Computed values

Task: estimate the RPBE//r²SCAN+rVV10 result for the reaction SiH2Cl* → SiH2* + Cl* (decomposition of an adsorbed fragment; the group's Cl moves to a surface Si atom that is three or more bonds from its site, and its Si atom bonds to a surface Si atom that is two bonds from its site) at the two atoms of one dimer (Si-SiH2Cl and Si-Cl) on otherwise clean Si(001)-2×1, strained by −3.0% in its plane (2.22 nm² cell) (remark: not checked against measurements).
Answer: reaction energy to the product at the most stable site found -0.70 eV

Task: estimate the r²SCAN result for an O atom (bonded to 3 In and 1 Zn; 2.88 Å from the defect) at an O vacancy holding two H (charge +2; as one H on metal and a hydroxyl; the missing O was bonded to 2 In, 1 Ga and 1 Zn; nearest metals Zn at 1.9 Å, In at 2.2 Å, Ga at 2.4 Å, In at 2.6 Å and Zn at 3.2 Å) in amorphous InGaZnO_x (In/Ga/Zn molar ratio 2/1/2) (remark: not checked against measurements; a learned potential made the glass; without the cell's charged background, about 0.2 eV higher per unit of positive charge; with the core hole its sign may differ).
Answer: initial-state chemical shift of the O 1s binding energy from its mean in the defect-free film 0.24 eV and initial-state ΔBE(O 1s) vs. the same atom without the defect 0.09 eV